DFT results

We ran r2SCAN+rVV10 on Rb2TaNiSe4 (10-1) [C2/c] and found that its surface energy is 0.23 J/m².
When Sm2Co15Ga2 (02-21) [R-3m] is calculated with r²SCAN, the surface energy is 2.02 J/m².
We ran r2SCAN, with faces that a learned potential relaxed and DFT didn't on Ba2ZnSe3 [Pnma] and found that its formation energy of a 5 nm particle, from slabs that a learned potential relaxed and DFT didn't is -1.745 eV per atom.
When ordered Mg0.75Hg0.25Te [I-42m] is calculated with DD-r2SCANH with spin-orbit coupling, the excess of the least direct gap over the band gap by DD-r2SCANH is 0.00 eV.